Computed values

[r2SCAN+U] MnNiRb₂Cl₆ (P4/mmm): volume = 24 Å³/atom
[DFT (PBE)] Al₂Be₃C₃ (P6₃mc): density = 2.72 g/cm³, cohesive energy = 5.32 eV/atom
[DFT (r2SCAN)] ZnNiB (Cmcm): net magnetic moment = 0.0 μB/atom
[DFT (r2SCAN)] Gd2NF3 (Pmc21) (remark: the magnetic order is undecided): net magnetic moment = 0.0 μB/atom
[r2SCAN+rVV10] EuHgGeSe4 (Ama2): density = 6.54 g/cm³, energy above competing phases = -10 meV/atom, cohesive energy = 3.47 eV/atom; vs experimental value: density = 6.606 g/cm³ (orthorhombic, calculated from X-ray cell)
[DFT (r2SCAN)] BN (F-43m): density = 3.50 g/cm³, energy above competing phases = 59 meV/atom, cohesive energy = 6.81 eV/atom; vs experimental value: density = 3.45 g/cm³ (cubic (borazon), single crystal), cohesive energy = 6.5 eV per atom (cubic, corrected for zero-point energy)
[DFT (r2SCAN)] Zn₂NiSr₆ (I4/m): largest atomic moment = 0.40 μB, magnetisation = 0.03 T, size of the spin polarisation at Fermi level = 3 %, lead of parallel spins over the best other order = 34 meV per magnetic atom
[DFT (r2SCAN)] VTh₂CrS₆ (P2₁/c): density = 6.12 g/cm³, energy above competing phases = 5 meV/atom, cohesive energy = 5.61 eV/atom